Calculated properties

Crystal & Space group & System & Method & Remark & Result \\
\hline
Pd2Ge3 & P6_3/mmc & - & PET-OMAD-S (machine-learned potential) & - & elastic constant C44 31.83 GPa; Poisson's ratio (Hill average) 0.419; longitudinal speed of sound in a polycrystal 4.162 km/s; transverse speed of sound in a polycrystal 1.550 km/s; elastic Debye temperature 202.9 K \\
C5H5NS3 & P-1 & - & HISS & - & calculated band gap 3.10 eV \\
MgSc2Fe & P4/mmm & - & DFT-LDA & - & lowest optical phonon at the zone centre (negative if imaginary) 126.2 cm⁻¹ \\
AuPF6 & F-43m & - & HSE & doubtful: it includes the strain energy of another functional's geometry & formation energy -2.12 eV/atom \\
RuCuAl3 & I4mm & - & r²SCAN & - & volume 13.5 Å³/atom \\
RhPt5Ag4 & P4/mmm & - & MACE-MPA-0 (machine-learned potential) & - & shear modulus (Hill average) 52.67 GPa; Young's modulus (Hill average) 141.8 GPa; elastic constant C11 286.0 GPa; elastic constant C12 70.12 GPa; elastic constant C13 120.2 GPa; elastic constant C33 192.2 GPa \\
W2MoSe3STe2 & P1 & ordering with P1 symmetry, 38% of pairs unlike & PET-OMat-S+D3(BJ) (machine-learned potential) & - & volume 21.0 Å³/atom \\
Ni4CrSe8 & F-43m & - & r²SCAN & not the ground state & density of states within about 0.4 eV of the Fermi level 0.545 states/eV per atom; spin polarisation near the Fermi level 43.78 %; largest spin moment on one atom 3.427 μB \\
PbZnSeTe & Cc & - & PET-OMAD-S (machine-learned potential) & - & shear modulus (Hill average) 13.26 GPa; Young's modulus (Hill average) 35.11 GPa; Poisson's ratio (Hill average) 0.324; longitudinal speed of sound in a polycrystal 2.686 km/s; transverse speed of sound in a polycrystal 1.372 km/s; elastic Debye temperature 150.3 K \\
Pt3Fe3Cu2 & Cmmm & same cell size and shape as Ni3Fe3Cu2 & HSE12s & doubtful: the cell isn't fully relaxed & calculated band gap 0.00 eV \\
CdZn6Se7 & R3m & - & Stillinger-Weber (force field) & - & bulk modulus 63 GPa \\
Ta3SBr7 & Cm & - & r²SCAN+D3(BJ) & - & volume 25.1 Å³/atom \\